compound	case	functional	remark	result
zinc replacing one molybdenum atom 1.2 Å beneath the silicon-terminated (10-11) face of hexagonal MoSi2	Zn moves off-site on relaxation	RPBE on rescaled rev-vdW-DF2 geometries	the same calculation in rev-vdW-DF2 missed its lab check on pure metals	substitutional energy of Zn at the Mo site (μ_Zn and μ_Mo from the pure solids) 1.63 eV; seg. energy (ref. like site at depth 4.6 Å, negative favors this site) -1.69 eV
stepped Mo(321) slab with one Ni-for-Mo substitution in its topmost atomic plane	-	RPBE on rescaled rev-vdW-DF2 geometries	the same calculation in rev-vdW-DF2 missed its lab check on pure metals	substitutional formation energy referenced to ferromagnetic solid Ni and to solid Mo -0.43 eV; seg. energy (ref. like site at depth 4.0 Å, negative favors this site) -1.23 eV